First-principles data

Within DD-r²SCAN + one-dimensional multiphonon theory with HSE06 coupling, Be on Ga's site next to Ca on Ga's site in wurtzite GaN (P63mc) (net spin 1 μB at charge -1 and 0 μB at charge -2) (remark: the pair isn't bound at some charges; depends on where the coupling is taken; such values missed their lab check badly, and real capture can be far faster) is found to have a direct non-radiative multiphonon capture cross-section for electrons at 300 K, defect initially in charge state -1 of 6.5e-23 cm². A pair made of a hydrogen interstitial and a scandium-for-aluminum substitution in wurtzite AlN (P6_3mc) (net spin 1 μB at charge 0 and 0 μB at charge -1) was studied in r²SCAN + one-dimensional multiphonon theory with HSE06 coupling (remark: one charge is never the lowest (negative U); such values missed their lab check badly, and real capture can be far faster), where its direct non-radiative multiphonon capture cross-section for electrons at 300 K, defect initially in charge state 0 equals 1.3e-21 cm². Within HSE06 + one-dimensional multiphonon theory, a pair made of a chlorine-for-carbon substitution and an arsenic-for-silicon substitution in 4H-CSi (on the hexagonal site of C and the hexagonal site of Si, net spin 0 μB at charge 0 and 1 μB at charge -1) (remark: depends on the cell's size; such values missed their lab check badly, and real capture can be far faster) is found to have a direct non-radiative multiphonon capture cross-section for electrons at 300 K, defect initially in charge state 0 of 3.5e-17 cm², a direct non-radiative multiphonon capture cross-section for electrons at 150 K, defect initially in charge state 0 of 7.4e-18 cm², a direct non-radiative multiphonon capture cross-section for electrons at 450 K, defect initially in charge state 0 of 8.2e-17 cm², an electron capture coefficient Cn at 300 K by direct multiphonon capture, initial charge state 0 of 7e-10 cm³/s and a thermal activation energy of σn near 300 K, electron capture at q = 0 of 0.06 eV.